[rev-vdW-DF2] COH(ads) → OH(ads) + C(ads) on Al-terminated Al3Ti(110) (remark: not checked against measurements): reaction energy (each species adsorbed separately) = -1.27 eV
[r²SCAN-D4//ωB97X-D3(BJ)] gas-phase protolysis Ir(MeCp)(chd) + HCOOH → Ir(HCOO)(chd) + MeCpH, MeCpH: 1-methylcyclopentadiene, chd: 1,3-cyclohexadiene (remark: the same calculation in ωB97M-V missed its lab check on activation energies; the saddle lies below the separated products): activation enthalpy at 298 K (from separated reactants, singlet path) = 96.7 kJ/mol
[r²SCAN+rVV10] low-cristobalite SiO2 (101) facet terminated by single silanols at 4.9/nm², surface O atom (bonded to Si, and to Hf of the adsorbate; 0.3 Å below the adsorbate-free surface's top heavy atom) beside the adsorbed product of the step O-Hf(NEtMe)3* + Me2NNH2 → O-Hf(NEtMe)2(NHNMe2)* + HNEtMe (earlier: Hf(NEtMe)4 binds at O-H and loses NEtMe as HNEtMe), adsorbate coverage of 0.61 per nm² (remark: the product may have lower forms): bond length O-Si = 1.59 Å, bond length O-Hf (to the adsorbate) = 1.99 Å
[transition-state theory on ωB97M-V//r²SCAN+rVV10] a-Si3N4 surface bearing 4.3 NH2 groups and 4.3 NH groups per nm², reaction [CH3O3S]* + Mo(CO)6 → [CH3O3S]Mo(CO)5* + CO at a full inhibitor layer of methanesulfonic acid (bound by MeSO3H + NH2* → CH3SO3* + NH3; 3.4 per nm²), less one molecule per cell,, lateral cell area 1.16 nm², under 10 Pa of gas (remark: not checked against measurements; its edge-sharing tetrahedra may be unusually reactive; one patch of a glass that a learned potential made; the slab has a lower form; with estimated vibrations): Arrhenius activation energy of the reaction from the adsorbed state (250 °C) = 1.54 eV, log10 of the rate constant of the reaction from the adsorbed state in s⁻¹ (250 °C) = -2.0, log10 of the reverse rate constant in s⁻¹ (250 °C) = 9.6, log10 of the reaction probability per collision (250 °C) = -12.3
[PBE0-D3(BJ)/SMD//B3LYP-D4 with no outer waters] the aqueous conversion of [Ti(H2PO2)(OH)3(H2O)2] (distorted octahedral, singlet, ligand bound by 1 O) to [TiO(H2PO2)(OH)(H2O)2] (trigonal bipyramidal, singlet, ligand bound by 1 O), balanced by liquid water; ligand, in any protonation state: hypophosphite (remark: not checked against measurements): standard Gibbs energy change at 25 °C = 7.4 kJ/mol
[HSE06+rVV10 on r²SCAN+rVV10 geometries] single Fe atom on freestanding pristine monolayer HfS2 in the 1T phase (remark: the same calculation in r2SCAN+rVV10 missed its lab check; may not be converged): energy relative to the free atom (at the transition state for passing through) = 0.44 eV
[ωB97M-V//ωB97X-D3(BJ)] the gas-phase dissociation V(OiPr)2⁻ → V(OiPr)⁻ + OiPr (remark: not checked against measurements): dissociation energy at 0 K = 4.45 eV
[PBEsol] adsorbed tungsten cluster of 5 atoms on clean TaC(100), best structure from the search, no reaction with the substrate (remark: the same calculation in r2SCAN+rVV10 missed its lab check): binding energy per atom against isolated adatoms (positive if bound) = 2.20 eV, energy to detach one atom as an isolated adatom = 2.36 eV, energy per atom relative to the bulk metal = 1.81 eV, binding energy per atom against free atoms (positive if bound) = 7.33 eV, energy to split into adsorbed clusters of 3 and 2 atoms = 3.58 eV
[optB88-vdW//rev-vdW-DF2] bond scission of adsorbed MoOF3 that gives MoF3* and O* on molybdenum (321) (remark: this method puts whole depositions too far uphill): reaction energy (each species adsorbed separately) = -0.23 eV
[LDA on r²SCAN geometries] gallium(III) arsenide (F-43m, cubic), four-layer ABAB-stacked (hexagonal) inclusion on (111), two-interface total: step in an electron's potential energy across the fault (going towards the cation face) = -0.014 eV
[RPBE] supported Mo_6 on the bare CoSi2(111) surface terminated by the Si-Co-Si trilayer, prior to any reaction with the substrate (remark: the same calculation in r2SCAN+rVV10 missed its lab check; a larger cell may hold a lower, longer shape; the flat form isn't level): energy of the heaped or upright form less the flat-lying form = -0.21 eV
[r²SCAN ΔSCF on r²SCAN+rVV10 geometries] 4H-SiC(0001), with one OH on each top Si atom, B atom (bonded to 3 F, and to O of the surface) of intact adsorbed BF3, coverage 1.02 per nm² (remark: not checked against measurements; an idealized termination): core-level B 1s binding-energy shift (relative to B bonded to 3 F in gaseous BF3) = -3.51 eV, initial-state part of the B 1s shift (relative to B bonded to 3 F in gaseous BF3) = -1.14 eV, final-state (screening) part of the B 1s shift (relative to B bonded to 3 F in gaseous BF3) = -2.37 eV